Simulation summary

r²SCAN predicts that hexagonal TaSn in #194 has a volume per atom of 27 Å3/atom.
SevenNet-l3i5 (machine-learned potential) gives rhombohedral Cs3TlF4 in #160 a C44 of 7.51 GPa, a VRH Poisson's ratio of 0.276, a longitudinal wave velocity of the polycrystalline aggregate of 2.210 km/s, a transverse elastic wave velocity in the polycrystal of 1.230 km/s and an elastic Debye temperature θD of 133.6 K.